Task: estimate the harmonic transition-state theory on RPBE//rev-vdW-DF2 result for the dissociation of adsorbed CH2CN into adsorbed CH2 and CN on the Si-terminated NiSi2(111) surface.
Answer: decadic logarithm of the forward rate coefficient in s⁻¹ at 200 °C -6.6, decadic logarithm of the forward rate coefficient in s⁻¹ at 300 °C -3.3, decadic logarithm of the forward rate coefficient in s⁻¹ at 400 °C -0.9 and log10 kb (s⁻¹ per site, unit coverages) at 300 °C 0.5

Q: What does harmonic transition-state theory on optB88-vdW//rev-vdW-DF2 give for the bond scission of adsorbed N(CH3)2 that gives CH3NCH2* and H* on molybdenum (321) (remark: the same calculation in rev-vdW-DF2 missed its lab check on barriers)?
A: The decadic logarithm of the forward rate coefficient in s⁻¹ at 200 °C is 8.0, the decadic logarithm of the forward rate coefficient in s⁻¹ at 300 °C is 8.9, the decadic logarithm of the forward rate coefficient in s⁻¹ at 400 °C is 9.4 and the log10 kb (s⁻¹ per site, unit coverages) at 300 °C is 5.8.

Q: What does harmonic transition-state theory on r²SCAN+rVV10//rev-vdW-DF2 give for the reaction Al(C2H5)2(EtCp)* → Al(C2H5)2* + (EtCp)* on Al/Ni-terminated NiAl(110) (remark: the same calculation in rev-vdW-DF2 missed its lab check on barriers; a bond is so stretched that an adsorbate may be little more than its pieces; only an estimate, as no saddle converged)?
A: The decadic logarithm of the forward rate coefficient in s⁻¹ at 200 °C is 8.7, the decadic logarithm of the forward rate coefficient in s⁻¹ at 300 °C is 9.5 and the decadic logarithm of the forward rate coefficient in s⁻¹ at 400 °C is 10.0.

Q: What does harmonic transition-state theory on RPBE//rev-vdW-DF2 give for the reaction Ti(HN(CH3)2)(N(CH3)2)2Cp(NH)* → Ti(N(CH3)2)2Cp(NH)* + HN(CH3)2* on N/Ti-terminated TiN(100) (remark: the barrier may be far too high, as the path may not begin at the reactant's lowest pose)?
A: The decadic logarithm of the forward rate coefficient in s⁻¹ at 200 °C is 8.5, the decadic logarithm of the forward rate coefficient in s⁻¹ at 300 °C is 9.5, the decadic logarithm of the forward rate coefficient in s⁻¹ at 400 °C is 10.2 and the log10 kb (s⁻¹ per site, unit coverages) at 300 °C is 4.6.

Q: What does harmonic transition-state theory on rev-vdW-DF2 give for H loss from cyclo[C(CHCH2)CCCHCH]* to the surface, giving cyclo[C(CHCH)CCCHCH]* + H*, on Ru(10-15) (remark: this method missed its lab check on barriers)?
A: The decadic logarithm of the forward rate coefficient in s⁻¹ at 200 °C is 8.3, the decadic logarithm of the forward rate coefficient in s⁻¹ at 300 °C is 9.0, the decadic logarithm of the forward rate coefficient in s⁻¹ at 400 °C is 9.6 and the log10 kb (s⁻¹ per site, unit coverages) at 300 °C is 6.3.

Task: estimate the harmonic transition-state theory on r²SCAN+rVV10//rev-vdW-DF2 result for the bond scission of adsorbed NH2N that gives NH2* and N* on iridium (111) (remark: the same calculation in rev-vdW-DF2 missed its lab check on barriers).
Answer: decadic logarithm of the forward rate coefficient in s⁻¹ at 200 °C 6.8, decadic logarithm of the forward rate coefficient in s⁻¹ at 300 °C 7.8, decadic logarithm of the forward rate coefficient in s⁻¹ at 400 °C 8.6 and log10 kb (s⁻¹ per site, unit coverages) at 300 °C -2.5

Task: estimate the harmonic transition-state theory on RPBE//rev-vdW-DF2 result for the reaction SiH2* → SiH* + H* on Sc/Si-terminated ScSi(010) (axes c < a < b) (remark: the program warned about an electronic state; the barrier may be too low, as DFT didn't follow the whole path).
Answer: decadic logarithm of the forward rate coefficient in s⁻¹ at 200 °C 11.0, decadic logarithm of the forward rate coefficient in s⁻¹ at 300 °C 11.4, decadic logarithm of the forward rate coefficient in s⁻¹ at 400 °C 11.7 and log10 kb (s⁻¹ per site, unit coverages) at 300 °C 6.9

Q: What does harmonic transition-state theory on r²SCAN+rVV10//rev-vdW-DF2 give for the elementary step CHC(C)O* + * → CCO* + CH* on Rh(211) (remark: the same calculation in rev-vdW-DF2 missed its lab check on barriers; the slab's lower magnetic state isn't used)?
A: The decadic logarithm of the forward rate coefficient in s⁻¹ at 200 °C is 3.8, the decadic logarithm of the forward rate coefficient in s⁻¹ at 300 °C is 5.5, the decadic logarithm of the forward rate coefficient in s⁻¹ at 400 °C is 6.7 and the log10 kb (s⁻¹ per site, unit coverages) at 300 °C is -0.7.

Q: What does harmonic transition-state theory on RPBE//rev-vdW-DF2 give for cleavage of hydrogen from surface-bound CHNH2, with CHNH and H both staying adsorbed, on C54-TiSi2(111) terminated by silicon?
A: The decadic logarithm of the forward rate coefficient in s⁻¹ at 200 °C is 2.5, the decadic logarithm of the forward rate coefficient in s⁻¹ at 300 °C is 4.3, the decadic logarithm of the forward rate coefficient in s⁻¹ at 400 °C is 5.5 and the log10 kb (s⁻¹ per site, unit coverages) at 300 °C is 0.5.

Task: estimate the harmonic transition-state theory on rev-vdW-DF2 result for MoO2(NH)Br2* decomposition to MoO2(NH)Br* + Br* over Mo/N-terminated β-Mo2N(001) (remark: this method missed its lab check on barriers).
Answer: decadic logarithm of the forward rate coefficient in s⁻¹ at 200 °C 12.5, decadic logarithm of the forward rate coefficient in s⁻¹ at 300 °C 12.6 and decadic logarithm of the forward rate coefficient in s⁻¹ at 400 °C 12.6

Q: What does harmonic transition-state theory on optB88-vdW//rev-vdW-DF2 give for the reaction CH2NH2* → CHNH2* + H* on Si-terminated PtSi(011) (axes b < a < c) (remark: the same calculation in rev-vdW-DF2 missed its lab check on barriers)?
A: The decadic logarithm of the forward rate coefficient in s⁻¹ at 200 °C is 3.6, the decadic logarithm of the forward rate coefficient in s⁻¹ at 300 °C is 5.4, the decadic logarithm of the forward rate coefficient in s⁻¹ at 400 °C is 6.7 and the log10 kb (s⁻¹ per site, unit coverages) at 300 °C is 4.5.

Q: What does harmonic transition-state theory on rev-vdW-DF2 give for the reaction AlH(CH3)I* → AlH(CH3)* + I* on Al-terminated Al3Ti(110) (remark: this method missed its lab check on barriers)?
A: The decadic logarithm of the forward rate coefficient in s⁻¹ at 200 °C is 11.3, the decadic logarithm of the forward rate coefficient in s⁻¹ at 300 °C is 11.4, the decadic logarithm of the forward rate coefficient in s⁻¹ at 400 °C is 11.5, the log10 kb (s⁻¹ per site, unit coverages) at 300 °C is 11.9 and the log10 of the reactive uptake coefficient per gas-surface collision at T = 300 °C is 0.0.

Q: What does harmonic transition-state theory on optB88-vdW//rev-vdW-DF2 give for the reaction acac* → CH3C(O)CHC(CH2)O* + H* on Ni/Si-terminated NiSi(010) (axes b < a < c) (acac: acetylacetonate) (remark: the same calculation in rev-vdW-DF2 missed its lab check on barriers)?
A: The decadic logarithm of the forward rate coefficient in s⁻¹ at 200 °C is 1.7, the decadic logarithm of the forward rate coefficient in s⁻¹ at 300 °C is 3.6, the decadic logarithm of the forward rate coefficient in s⁻¹ at 400 °C is 4.9 and the log10 kb (s⁻¹ per site, unit coverages) at 300 °C is 3.2.

Task: estimate the harmonic transition-state theory on optB88-vdW//rev-vdW-DF2 result for the reaction W(CO)6* → W(CO)5* + CO* on W(110) (remark: the same calculation in rev-vdW-DF2 missed its lab check on barriers; the path may rise further; only an estimate, as no saddle converged).
Answer: decadic logarithm of the forward rate coefficient in s⁻¹ at 200 °C 7.6, decadic logarithm of the forward rate coefficient in s⁻¹ at 300 °C 8.3, decadic logarithm of the forward rate coefficient in s⁻¹ at 400 °C 8.8, log10 kb (s⁻¹ per site, unit coverages) at 300 °C -35.8 and log10 of the reactive uptake coefficient per gas-surface collision at T = 300 °C -4.7

Q: What does harmonic transition-state theory on rev-vdW-DF2 give for loss of one I atom from adsorbed SiI3N(CH3)2 to the surface, forming SiI2N(CH3)2* and I*, on Si-terminated NbSi2(10-12) (remark: this method missed its lab check on barriers; further bonds break past the saddle)?
A: The decadic logarithm of the forward rate coefficient in s⁻¹ at 200 °C is 11.6, the decadic logarithm of the forward rate coefficient in s⁻¹ at 300 °C is 11.7, the decadic logarithm of the forward rate coefficient in s⁻¹ at 400 °C is 11.8, the log10 kb (s⁻¹ per site, unit coverages) at 300 °C is -3.3 and the log10 of the reactive uptake coefficient per gas-surface collision at T = 300 °C is 0.0.

Q: What does harmonic transition-state theory on r²SCAN+rVV10//rev-vdW-DF2 give for surface decomposition of CNH2* to CNH* + H* on the Si termination of tetragonal-phase MoSi2(112) (remark: the same calculation in rev-vdW-DF2 missed its lab check on barriers)?
A: The decadic logarithm of the forward rate coefficient in s⁻¹ at 200 °C is 0.6, the decadic logarithm of the forward rate coefficient in s⁻¹ at 300 °C is 2.8, the decadic logarithm of the forward rate coefficient in s⁻¹ at 400 °C is 4.3 and the log10 kb (s⁻¹ per site, unit coverages) at 300 °C is 0.8.